Simulation summary

Task: estimate the MACE-MPA-0 (machine-learned potential) result for Cd substituting for Ag in KAgF6 (R-3m) (1 in 4).
Answer: substitution energy -0.47 eV

Q: What does r2SCAN give for the Hf_Sc defect (next to 7 Cu, 6 Sc and 1 Zn) in Sc6Cu5Zn (Cmmm) (sublattice concentration 1/18)?
A: The density of states within about 0.4 eV of the Fermi level is 0.724 states/eV per atom.

Q: What does r2SCAN+rVV10 give for NiCu2Sn4(10-11) (R-3m) (10.8 Å thick)?
A: The work function is 4.47 eV.

Q: What does rev-vdW-DF2 give for ordered Hf0.75Ti0.25P(11-20) (P3m1) (9.0 Å thick) (remark: doubtful: it includes the strain energy of another functional's geometry)?
A: The surface energy is 2.03 J/m2.